Calculated properties

When monoclinic YVOSe2 in C2/m, No. 12 is calculated with AM05 (remark: doubtful: it includes the strain energy of another functional's geometry), the formation energy is -1.88 eV per atom.
When monoclinic NaK2Rb2F5 in C2/m, No. 12 is calculated with PBEsol, the formation energy is -2.66 eV per atom.
When tetragonal NiAu4Cu in P4/mmm, No. 123 is calculated with r2SCAN+rVV10, the formation energy is 0.02 eV per atom.
When rhombohedral CaMgTe2 in R-3m, No. 166 is calculated with r2SCAN, the formation energy is -1.44 eV per atom.